Simulation summary

gas-phase OA reaction Rh(C2H4)2(acac) + HF → RhH(C2H4)2(acac)F, acac: acetylacetonate | transition-state theory with Eckart tunneling on ωB97M-V//ωB97X-D3(BJ) (remark: this method missed its lab check on rates; may be far slower at low pressure) | log₁₀ reaction probability per collision (100 °C, high-pressure limit): -25.3 | log₁₀ reaction probability per collision (200 °C, high-pressure limit): -20.8 | log₁₀ reaction probability per collision (300 °C, high-pressure limit): -17.8 | log₁₀ reaction probability per collision (400 °C, high-pressure limit): -15.6
gas-phase ligand exchange Ir(EtCp)(CO)2 + Al(CH3)3 → Ir(CH3)(CO)2 + Al(EtCp)(CH3)2 | transition-state theory with Eckart tunneling on ωB97M-V//ωB97X-D3(BJ) (remark: not checked against measurements) | log₁₀ reaction probability per collision (100 °C, high-pressure limit): -23.3 | log₁₀ reaction probability per collision (200 °C, high-pressure limit): -19.1 | log₁₀ reaction probability per collision (300 °C, high-pressure limit): -16.9 | log₁₀ reaction probability per collision (400 °C, high-pressure limit): -15.3
gas-phase ligand-exchange reaction MoH(O)2Cl + AlH3 → MoH2(O)2 + AlH2Cl | transition-state theory with Eckart tunneling on ωB97M-V//ωB97X-D3(BJ) (remark: not checked against measurements; in ωB97M-V at 300 °C it's limited by collisions, so only an upper bound; one step's saddle wasn't found in DFT; overstated, as the saddle lies below the reactants; the pair may be trapped as a complex) | log₁₀ reaction probability per collision (100 °C, high-pressure limit): 0.0 | log₁₀ reaction probability per collision (200 °C, high-pressure limit): 0.0 | log₁₀ reaction probability per collision (300 °C, high-pressure limit): 0.0 | log₁₀ reaction probability per collision (400 °C, high-pressure limit): 0.0
gas-phase oxidative addition MoHCp(CO)2 + CH4 → MoH2(CH3)Cp(CO)2 | transition-state theory with Eckart tunneling on ωB97M-V//ωB97X-D3(BJ) (remark: this method missed its lab check on rates; may be far slower at low pressure) | log₁₀ reaction probability per collision (100 °C, high-pressure limit): -5.9 | log₁₀ reaction probability per collision (200 °C, high-pressure limit): -5.6 | log₁₀ reaction probability per collision (300 °C, high-pressure limit): -5.3 | log₁₀ reaction probability per collision (400 °C, high-pressure limit): -5.1
the gas-phase protolysis GeH3OH + H2O → GeH2(OH)2 + H2 | transition-state theory with Eckart tunneling on ωB97M-V//ωB97X-D3(BJ) (remark: this method missed its lab check on rates) | log₁₀ reaction probability per collision (100 °C, high-pressure limit): -26.3 | log₁₀ reaction probability per collision (200 °C, high-pressure limit): -21.8 | log₁₀ reaction probability per collision (300 °C, high-pressure limit): -18.7 | log₁₀ reaction probability per collision (400 °C, high-pressure limit): -16.6
gas-phase reaction Hf(CH3O)(MeCp)2(CH3) + SiH3NHSiH3 → Hf(N(SiH3)2)(CH3O)(MeCp)2 + CH4, second reactant: a molecular model of an imide bridge; surface modeled: silicon nitride | transition-state theory with Eckart tunneling on ωB97M-V//ωB97X-D3(BJ) (remark: not checked against measurements) | log₁₀ reaction probability per collision (100 °C, high-pressure limit): -18.2 | log₁₀ reaction probability per collision (200 °C, high-pressure limit): -16.0 | log₁₀ reaction probability per collision (300 °C, high-pressure limit): -14.5 | log₁₀ reaction probability per collision (400 °C, high-pressure limit): -13.4
gas-phase ligand-exchange reaction B(CH2CH3)(CH3)2 + Zn(C2H5)2 → B(CH2CH3)2(CH3) + Zn(C2H5)(CH3) | transition-state theory with Eckart tunneling on ωB97M-V//ωB97X-D3(BJ) (remark: not checked against measurements) | log₁₀ reaction probability per collision (100 °C, high-pressure limit): -9.8 | log₁₀ reaction probability per collision (200 °C, high-pressure limit): -9.3 | log₁₀ reaction probability per collision (300 °C, high-pressure limit): -8.9 | log₁₀ reaction probability per collision (400 °C, high-pressure limit): -8.7
reaction of CoCl2 with HCOOH to form Co(HCOO)Cl and HCl in the gas phase | transition-state theory with Eckart tunneling on ωB97M-V//ωB97X-D3(BJ) (remark: this method missed its lab check on rates; overstated, as the saddle lies below the reactants) | log₁₀ reaction probability per collision (100 °C, high-pressure limit): -1.5 | log₁₀ reaction probability per collision (200 °C, high-pressure limit): -1.9 | log₁₀ reaction probability per collision (300 °C, high-pressure limit): -2.2 | log₁₀ reaction probability per collision (400 °C, high-pressure limit): -2.4
reaction of Hf(CH3O)I3 with CH3OH to form Hf(CH3O)2I2 and HI in the gas phase | transition-state theory with Eckart tunneling on ωB97M-V//ωB97X-D3(BJ) (remark: this method missed its lab check on rates) | log₁₀ reaction probability per collision (100 °C, high-pressure limit): -5.6 | log₁₀ reaction probability per collision (200 °C, high-pressure limit): -5.5 | log₁₀ reaction probability per collision (300 °C, high-pressure limit): -5.4 | log₁₀ reaction probability per collision (400 °C, high-pressure limit): -5.2
gas-phase oxidative addition Ir(EtCp)(CO) + NH3 → IrH(EtCp)(NH2)(CO) | transition-state theory with Eckart tunneling on ωB97M-V//ωB97X-D3(BJ) (remark: this method missed its lab check on rates; needs a change of spin, so may be far slower; overstated, as the saddle lies below the reactants; may be far slower at low pressure; strong spin-orbit coupling is left out) | log₁₀ reaction probability per collision (100 °C, singlet surface, high-pressure limit): -0.3 | log₁₀ reaction probability per collision (200 °C, singlet surface, high-pressure limit): -1.1 | log₁₀ reaction probability per collision (300 °C, singlet surface, high-pressure limit): -1.7 | log₁₀ reaction probability per collision (400 °C, singlet surface, high-pressure limit): -2.2
formation of CoH(CH2CHCH2)(CH3O)(CO)2 from Co(CH2CHCH2)(CO)2 and CH3OH by gas-phase oxidative addition | transition-state theory with Eckart tunneling on ωB97M-V//ωB97X-D3(BJ) (remark: this method missed its lab check on rates; may be far slower at low pressure) | log₁₀ reaction probability per collision (100 °C, high-pressure limit): -23.9 | log₁₀ reaction probability per collision (200 °C, high-pressure limit): -20.1 | log₁₀ reaction probability per collision (300 °C, high-pressure limit): -17.6 | log₁₀ reaction probability per collision (400 °C, high-pressure limit): -15.7
reaction of MoHCl4 with H2 to form MoH2Cl3 and HCl in the gas phase | transition-state theory with Eckart tunneling on ωB97M-V//ωB97X-D3(BJ) (remark: this method missed its lab check on rates; a lower saddle may exist) | log₁₀ reaction probability per collision (100 °C, high-pressure limit): -16.8 | log₁₀ reaction probability per collision (200 °C, high-pressure limit): -14.0 | log₁₀ reaction probability per collision (300 °C, high-pressure limit): -12.1 | log₁₀ reaction probability per collision (400 °C, high-pressure limit): -10.8
formation of V(N(CH3)2)3(SiH3) and HN(CH3)2 from V(N(CH3)2)4 and SiH4 in the gas phase | transition-state theory with Eckart tunneling on ωB97M-V//ωB97X-D3(BJ) (remark: not checked against measurements) | log₁₀ reaction probability per collision (100 °C, high-pressure limit): -21.9 | log₁₀ reaction probability per collision (200 °C, high-pressure limit): -17.9 | log₁₀ reaction probability per collision (300 °C, high-pressure limit): -15.2 | log₁₀ reaction probability per collision (400 °C, high-pressure limit): -13.3
gas-phase ligand-exchange reaction WH2F4 + SiH4 → WH3F3 + SiH3F | transition-state theory with Eckart tunneling on ωB97M-V//ωB97X-D3(BJ) (remark: not checked against measurements; a structure keeps a stray imaginary mode) | log₁₀ reaction probability per collision (100 °C, high-pressure limit): -6.2 | log₁₀ reaction probability per collision (200 °C, high-pressure limit): -5.7 | log₁₀ reaction probability per collision (300 °C, high-pressure limit): -5.4 | log₁₀ reaction probability per collision (400 °C, high-pressure limit): -5.2
the gas-phase ligand exchange Ta(CH3)3I2 + Al(CH3)3 → Ta(CH3)4I + Al(CH3)2I | transition-state theory with Eckart tunneling on ωB97M-V//ωB97X-D3(BJ) (remark: not checked against measurements; a lower saddle may exist; overstated, as the saddle lies below the reactants) | log₁₀ reaction probability per collision (100 °C, high-pressure limit): -4.7 | log₁₀ reaction probability per collision (200 °C, high-pressure limit): -4.9 | log₁₀ reaction probability per collision (300 °C, high-pressure limit): -5.1 | log₁₀ reaction probability per collision (400 °C, high-pressure limit): -5.1
protonolysis reaction MoBr4 + (CH3)2NNH2 → Mo(CH3N(CH3)NH)Br3 + HBr in the gas phase | transition-state theory with Eckart tunneling on ωB97M-V//ωB97X-D3(BJ) (remark: this method missed its lab check on rates; overstated, as the saddle lies below the reactants) | log₁₀ reaction probability per collision (100 °C, high-pressure limit): -3.2 | log₁₀ reaction probability per collision (200 °C, high-pressure limit): -3.7 | log₁₀ reaction probability per collision (300 °C, high-pressure limit): -4.0 | log₁₀ reaction probability per collision (400 °C, high-pressure limit): -4.2
the gas-phase protolysis TiFI3 + HI → TiI4 + HF | transition-state theory with Eckart tunneling on ωB97M-V//ωB97X-D3(BJ) (remark: this method missed its lab check on rates) | log₁₀ reaction probability per collision (100 °C, high-pressure limit): -15.0 | log₁₀ reaction probability per collision (200 °C, high-pressure limit): -12.8 | log₁₀ reaction probability per collision (300 °C, high-pressure limit): -11.3 | log₁₀ reaction probability per collision (400 °C, high-pressure limit): -10.2
reaction of Ta(CH3O)2Br3 with CH3OH to form Ta(CH3O)3Br2 and HBr in the gas phase | transition-state theory with Eckart tunneling on ωB97M-V//ωB97X-D3(BJ) (remark: this method missed its lab check on rates) | log₁₀ reaction probability per collision (100 °C, high-pressure limit): -4.8 | log₁₀ reaction probability per collision (200 °C, high-pressure limit): -5.0 | log₁₀ reaction probability per collision (300 °C, high-pressure limit): -5.0 | log₁₀ reaction probability per collision (400 °C, high-pressure limit): -5.1
formation of IrH(CH3O)Cl(CO)2 from IrCl(CO)2 and CH3OH by gas-phase oxidative addition | transition-state theory with Eckart tunneling on ωB97M-V//ωB97X-D3(BJ) (remark: this method missed its lab check on rates; may be far slower at low pressure; the pair may be trapped as a complex) | log₁₀ reaction probability per collision (100 °C, high-pressure limit): -10.4 | log₁₀ reaction probability per collision (200 °C, high-pressure limit): -9.4 | log₁₀ reaction probability per collision (300 °C, high-pressure limit): -8.7 | log₁₀ reaction probability per collision (400 °C, high-pressure limit): -8.2
gas-phase protolysis Pt(CH3)(NH2)(cod) + NH3 → Pt(NH2)2(cod) + CH4, cod: 1,5-cyclooctadiene | transition-state theory with Eckart tunneling on ωB97M-V//ωB97X-D3(BJ) (remark: this method missed its lab check on rates) | log₁₀ reaction probability per collision (100 °C, high-pressure limit): -30.7 | log₁₀ reaction probability per collision (200 °C, high-pressure limit): -25.6 | log₁₀ reaction probability per collision (300 °C, high-pressure limit): -22.0 | log₁₀ reaction probability per collision (400 °C, high-pressure limit): -19.5
gas-phase reaction Pt(acac)2 + SiH2Cl2 → PtH(acac) + SiHCl2OC(CH3)(CHC(CH3)(O)), acac: acetylacetonate | transition-state theory with Eckart tunneling on ωB97M-V//ωB97X-D3(BJ) (remark: not checked against measurements) | log₁₀ reaction probability per collision (100 °C, high-pressure limit): -19.5 | log₁₀ reaction probability per collision (200 °C, high-pressure limit): -16.5 | log₁₀ reaction probability per collision (300 °C, high-pressure limit): -14.5 | log₁₀ reaction probability per collision (400 °C, high-pressure limit): -13.1